[HSE] rhombohedral ZnInGaO4 [R3m, rhombohedral], sodium incorporated on the gallium sublattice: zero phonon line (electron capture at charge -1) = 1.64 eV, relaxation energy (electron capture at charge -1) = 1.06 eV, mean phonon energy (electron capture at charge -1) = 45 meV, lower bound on the Huang Rhys factor (electron capture at charge -1) = 23.4, classical barrier to nonradiative capture (electron capture at charge -1) = 0.08 eV
[r2SCAN with HSE06 band edges] B-Ta2O5 [C2/c, monoclinic], cadmium incorporated on the tantalum sublattice: zero phonon line (electron capture at charge +1) = 3.07 eV, relaxation energy (electron capture at charge +1) = 2.74 eV, mean phonon energy (electron capture at charge +1) = 29 meV, lower bound on the Huang Rhys factor (electron capture at charge +1) = 93.3, classical barrier to nonradiative capture (electron capture at charge +1) = 0.01 eV
[r2SCAN with HSE06 band edges] CuAu-I GaAlAs2, molybdenum at an interstitial site, ordered alloy (remark: a lower state may be missing): zero phonon line (electron capture at charge +1) = 0.99 eV, relaxation energy (electron capture at charge +1) = 0.14 eV, mean phonon energy (electron capture at charge +1) = 31 meV, lower bound on the Huang Rhys factor (electron capture at charge +1) = 4.5, classical barrier to nonradiative capture (electron capture at charge +1) = 1.31 eV, emission width at 300 K (electron capture at charge +1) = 0.21 eV
[r2SCAN with HSE06 band edges] Dy2O3 [Ia-3], As on Dy's site, on the 8a site with 6 O neighbours at a mean 2.28 Å: zero phonon line (hole capture at charge -2) = 3.94 eV, relaxation energy (hole capture at charge -2) = 1.07 eV, mean phonon energy (hole capture at charge -2) = 45 meV, lower bound on the Huang Rhys factor (hole capture at charge -2) = 23.9, classical barrier to nonradiative capture (hole capture at charge -2) = 1.93 eV, emission width at 300 K (hole capture at charge -2) = 0.62 eV
[r2SCAN+rVV10 with HSE06 band edges] 3R-MoS2, zirconium incorporated on the molybdenum sublattice: zero phonon line (hole capture at charge -2) = 0.72 eV, relaxation energy (hole capture at charge -2) = 0.02 eV, emission width at 300 K (hole capture at charge -2) = 0.07 eV
[r2SCAN with HSE06 band edges] beta-Si3N4, oxygen incorporated on the nitrogen sublattice, 2c site, 3-fold coordinated by silicon, average site–Si distance 1.73 Å (remark: this method missed its lab check on levels): zero phonon line (hole capture at charge -1) = 3.87 eV, relaxation energy (hole capture at charge -1) = 1.07 eV, mean phonon energy (hole capture at charge -1) = 75 meV, lower bound on the Huang Rhys factor (hole capture at charge -1) = 14.2, classical barrier to nonradiative capture (hole capture at charge -1) = 1.85 eV, emission width at 300 K (hole capture at charge -1) = 0.70 eV
[HSE] cubic BN [F-43m, cubic], lanthanum incorporated on the boron sublattice (remark: not converged with the cell's size): zero phonon line (electron capture at charge +1) = 4.97 eV, relaxation energy (electron capture at charge +1) = 0.68 eV, mean phonon energy (electron capture at charge +1) = 85 meV, lower bound on the Huang Rhys factor (electron capture at charge +1) = 8.0, classical barrier to nonradiative capture (electron capture at charge +1) = 6.74 eV, emission peak if radiative (electron capture at charge +1) = 4.29 eV
[DD-RSH-CAM] tetragonal perovskite BaTiO3, chromium incorporated on the barium sublattice (remark: the perfect host is probably unstable at 0 K; this method missed its lab check on levels): zero phonon line (hole capture at charge 0) = 2.57 eV, relaxation energy (hole capture at charge 0) = 1.29 eV, mean phonon energy (hole capture at charge 0) = 66 meV, lower bound on the Huang Rhys factor (hole capture at charge 0) = 19.3, classical barrier to nonradiative capture (hole capture at charge 0) = 0.32 eV, emission peak if radiative (hole capture at charge 0) = 1.28 eV
[r2SCAN with HSE06 band edges] wurtzite BeO, silicon incorporated on the oxygen sublattice: zero phonon line (hole capture at charge 0) = 4.96 eV, relaxation energy (hole capture at charge 0) = 1.16 eV, mean phonon energy (hole capture at charge 0) = 105 meV, lower bound on the Huang Rhys factor (hole capture at charge 0) = 11.0, classical barrier to nonradiative capture (hole capture at charge 0) = 3.13 eV, emission width at 300 K (hole capture at charge 0) = 0.84 eV
[r2SCAN with HSE06 band edges] monoclinic InAl7N8 [Cm, monoclinic], chromium incorporated on the indium sublattice, ordered alloy (remark: this method missed its lab check on levels): zero phonon line (hole capture at charge 0) = 2.90 eV, relaxation energy (hole capture at charge 0) = 0.76 eV, mean phonon energy (hole capture at charge 0) = 82 meV, lower bound on the Huang Rhys factor (hole capture at charge 0) = 9.3, classical barrier to nonradiative capture (hole capture at charge 0) = 1.52 eV, emission width at 300 K (hole capture at charge 0) = 0.61 eV
[HSE] cubic perovskite SrTiO3, nickel at an interstitial site (remark: a lower state may be missing; this method missed its lab check on levels): zero phonon line (hole capture at charge +1) = 2.67 eV, relaxation energy (hole capture at charge +1) = 1.50 eV, mean phonon energy (hole capture at charge +1) = 64 meV, lower bound on the Huang Rhys factor (hole capture at charge +1) = 23.5, classical barrier to nonradiative capture (hole capture at charge +1) = 0.23 eV, emission peak if radiative (hole capture at charge +1) = 1.17 eV
[r2SCAN with HSE06 band edges] tetragonal GeSi3 [P-4m2, tetragonal], strontium incorporated on the silicon sublattice, ordered alloy, host site 2g (neighbors: 2 × Si, 2 × Ge, ⟨d⟩ = 2.38 Å) (remark: a charge may not be stable; this method missed its lab check on levels): zero phonon line (hole capture at charge -1) = 0.70 eV, relaxation energy (hole capture at charge -1) = 0.06 eV, emission width at 300 K (hole capture at charge -1) = 0.14 eV